Ag [Fm-3m], free-standing 0.47 nm thick (111) film, 2 atomic layers, 300 K, current along [1-21] by r2SCAN (remark: not checked against measurements) => ballistic Landauer conductance per unit width at μ − E_F = -0.2 eV 5.36 G₀/nm, ballistic Landauer conductance per unit width at μ − E_F = -0.1 eV 5.59 G₀/nm, ballistic Landauer conductance per unit width at μ − E_F = +0.1 eV 5.77 G₀/nm, ballistic Landauer conductance per unit width at μ − E_F = +0.2 eV 5.69 G₀/nm
initially bare Si(111), with adatoms and rest atoms (2×2), after adsorbing 1.3 H per nm², reaction 1/2 H2(g) → H(surface), 1.53 nm² cell by rev-vdW-DF2//r2SCAN+rVV10 (remark: r2SCAN+rVV10 missed its lab check on metals) => integral reaction energy at this coverage, averaged from zero coverage -0.76 eV